Q: What does DFT (PBEsol) give for LiFeP(100) surface in P4/nmm (5.5 Å thin film) (remark: doubtful)?
A: The average nearest-neighbour interatomic distance is 2.301 Å, the separation of the film's two opposite outermost atomic planes is 3.727 Å and the min. internuclear distance is 2.136 Å.

Task: estimate the DFT (PBE) result for Ni₃P₂Cl₂(010) surface in C2/m (4.7 Å thin film).
Answer: average nearest-neighbour interatomic distance 2.213 Å, separation of the film's two opposite outermost atomic planes 3.978 Å and min. internuclear distance 2.145 Å

Q: What does DFT (PBEsol) give for a (001)-oriented slab of YNi (about 11 Å thick, with silicon in place of the outermost nickel)?
A: The average nearest-neighbour interatomic distance is 2.591 Å, the distance between the outermost atomic planes is 9.457 Å and the distance from a substituted site to the nearest host atom in the film is 2.307 Å.

Task: estimate the DFT (PBEsol) result for NiPt(101̄0) surface in R3̄m (4.6 Å thin film).
Answer: average nearest-neighbour interatomic distance 2.469 Å, separation of the film's two opposite outermost atomic planes 3.393 Å and min. internuclear distance 2.434 Å

Task: estimate the DFT (PBE) result for the (010) surface of Ge3SSeTe in Cm (10.0 Å film).
Answer: average nearest-neighbour interatomic distance 2.542 Å, separation of the film's two opposite outermost atomic planes 8.414 Å and min. internuclear distance 2.288 Å

Task: estimate the DFT (PBE) result for NbRu₂Al(110) surface in P4/mmm (4.4 Å thin film).
Answer: average nearest-neighbour interatomic distance 2.579 Å, separation of the film's two opposite outermost atomic planes 2.317 Å and min. internuclear distance 2.571 Å

Task: estimate the DFT (PBE) result for K₂Ba₃Sr₃(112̄0) surface in R3m (7.1 Å thin film).
Answer: average nearest-neighbour interatomic distance 4.251 Å, separation of the film's two opposite outermost atomic planes 5.167 Å and min. internuclear distance 4.155 Å

Q: What does DFT (PBE) give for a (010)-oriented slab of AlBN₂ (approximately 10 Å thick, indexed in the ordered unit cell, with Ga on the outermost Al sites)?
A: The average nearest-neighbour interatomic distance is 1.664 Å, the distance between the outermost atomic planes is 8.201 Å and the distance from a substituted site to the nearest host atom in the film is 1.870 Å.

Q: What does DFT (PBEsol) give for monoclinic In₂Ge₂O₇(110) surface (10.5 Å thin film)?
A: The average nearest-neighbour interatomic distance is 1.831 Å, the separation of the film's two opposite outermost atomic planes is 9.807 Å and the min. internuclear distance is 1.747 Å.

Task: estimate the DFT (r2SCAN) result for NbSiC₂(112̄0) surface in R3m (9.6 Å thin film).
Answer: average nearest-neighbour interatomic distance 1.907 Å, separation of the film's two opposite outermost atomic planes 8.152 Å and min. internuclear distance 1.802 Å

Task: estimate the DFT (PBEsol) result for the (100) surface of ZrPtSi2 in Pmn21 (8.1 Å film).
Answer: average nearest-neighbour interatomic distance 2.526 Å, separation of the film's two opposite outermost atomic planes 6.271 Å and min. internuclear distance 2.454 Å

Task: estimate the PBE+D3(BJ) result for a sheet of BiSbS2I2 in Pmc21 (1 layer).
Answer: average nearest-neighbour interatomic distance 2.753 Å, distance between the outermost atomic planes 11.17 Å, cell parameter a 4.112 Å and lattice parameter b 8.728 Å

Q: What does DFT (PBEsol) give for a two-dimensional (2D) nanosheet of VCrCl₆?
A: The average nearest-neighbour interatomic distance is 2.329 Å, the distance between the outermost atomic planes is 2.665 Å, the cell parameter a is 5.983 Å, the mean nearest-neighbour (NN) distance of chromium for a coordination number of 6 is 2.326 Å and the mean nearest-neighbour (NN) distance of vanadium for a coordination number of 6 is 2.350 Å.

Q: What does DFT (PBEsol) give for Ti₂PtNiSi₂(010) surface in P2₁/m (7.4 Å thin film)?
A: The average nearest-neighbour interatomic distance is 2.379 Å, the separation of the film's two opposite outermost atomic planes is 5.929 Å and the min. internuclear distance is 2.185 Å.

Task: estimate the DFT (PBEsol) result for the (001) surface of CeTe in Fm-3m (12.5 Å film).
Answer: average nearest-neighbour interatomic distance 3.086 Å, separation of the film's two opposite outermost atomic planes 9.866 Å and min. internuclear distance 3.031 Å

Q: What does DFT (PBE) give for the (101) surface of ThCr2Si2-type BaRu2As2 in I4/mmm (11.9 Å film)?
A: The average nearest-neighbour interatomic distance is 2.623 Å, the separation of the film's two opposite outermost atomic planes is 10.75 Å and the min. internuclear distance is 2.390 Å.